Computed values

interstitial H near the interface of amorphous HfO2 on monolayer WS2, 6.0 Å into the amorphous HfO2 from interface 1, bonded to 1 O at charge +1, bonded to 2 Hf at charge -1 by HSE06+D3(BJ) (remark: one site in one model; one charge is only metastable; not converged with the cell's size; its depth differs with its charge; this method missed its lab check; includes rebonding) → vertical level above valence band of monolayer WS2 (charge 0 to +1) -0.23 eV, relaxation energy after the vertical transition (charge 0 to +1) 4.93 eV, mass-weighted displacement ΔQ between the charge states (+1/0) 9.9 amu^½ Å